monoclinic Li3RhH6 in C2/m, monoclinic
functional: PET-OMat-S (machine-learned potential)
isotropic shear modulus μ (Hill approximation): 23.82 GPa
Young's modulus E in the Hill approximation: 60.93 GPa
VRH Poisson's ratio: 0.279
longitudinal wave velocity of the polycrystalline aggregate: 5.363 km/s
transverse wave speed cT in a polycrystalline solid: 2.969 km/s
Debye temperature (elastic): 492.9 K

trigonal AuAg2InSn4 in P-3m1, trigonal
functional: DFT (PBEsol)
remark: without LO-TO splitting
maximum zone-center phonon frequency (no LO-TO splitting): 175 cm-1

hexagonal ZrPdGa in P6_3/mmc, hexagonal
functional: r2SCAN meta-GGA
near-Fermi-level density of states (DOS, window half-width ≈ 0.2 eV): 0.509 states/eV per atom

rhombohedral YFeO3 in R-3c, rhombohedral
functional: DFT (PBEsol)
near-Fermi-level density of states (DOS, window half-width ≈ 0.2 eV): 0.678 states/eV per atom
spin polarization ratio near the Fermi energy: -66.80 %
max. atomic spin moment ms: 2.399 μ_B

V2CrRu9 in P4/mmm
functional: DFT (PBEsol)
V/N: 13.2 Å³/atom

tetragonal Mn8Cr in I4/mmm, tetragonal
functional: PET-OMat-S (machine-learned potential)
V/N: 11.2 Å³/atom

Fe3Pt2Pd in Imma, no spin
functional: BEEF-vdW
calculated energy gap: 0.00 eV

In2Si2P3Br3, sheet, constrained to the Al2Si2P3Br3 lattice
functional: HSE06 hybrid DFT
remark: doubtful
ionization potential (IP): 5.94 eV

trigonal ZrMoSnSe6 in P3m1, trigonal
functional: DFT-LDA
near-Fermi-level density of states (DOS, window half-width ≈ 0.2 eV): 0.284 states/eV per atom

tetragonal Mg3BeN2O in P4/mmm, tetragonal
functional: PBE0
calculated energy gap: 3.07 eV

monoclinic TaSn2S2Se4 in C2/m, monoclinic
functional: HSE06+D3(BJ)
remark: doubtful: it includes the strain energy of another functional's geometry
ΔEf: -0.59 eV atom⁻¹

orthorhombic CaSc2O4 in Pnma, orthorhombic, +4.5% strain along the [010] axis, no transverse cell relaxation
functional: DFT (PBEsol)
hole effective mass (harmonic mean over directions): 1.705 m_0
stress along the uniaxial loading direction (positive for tension): 13.57 GPa

WTiSeS3, sheet
functional: r2SCAN meta-GGA
ΔEf: -0.98 eV atom⁻¹

tetragonal ZrNi2Si2 in I4/mmm, tetragonal, under biaxial strain of -2% in the (100) plane
functional: rMS-RPBEl
near-Fermi-level density of states (DOS, window half-width ≈ 0.2 eV): 0.519 states/eV per atom

trigonal Hf3Co3Cu4 in P3m1, trigonal
functional: PET-OMat-S (machine-learned potential)
isotropic shear modulus μ (Hill approximation): 24.99 GPa
Young's modulus E in the Hill approximation: 69.80 GPa
C11: 125.3 GPa
C12: 93.24 GPa
C13: 99.10 GPa
C33: 213.2 GPa

SrAuAs in P-6m2, +2.4% biaxial strain in the (0001) plane, other dimensions held
functional: v2-sregTM
calculated energy gap: 0.00 eV